HISS gives an In dangling bond (backed by two P and one O) with Mg in place of the In near the interface of Al2O3 on In-terminated InP(001) (0.4 Å below interface 1 on the InP side, top Al2O3/cation-terminated InP(001) interface) (remark: one site in one model; includes a wider rearrangement of the stack; a hybrid's energy for a metal is a doubtful reference; not checked against measurements) a passivation reaction energy (negative if exothermic) exchanging atoms with hcp Mg and tetragonal In (Fermi level at mid-gap of InP) of -1.56 eV.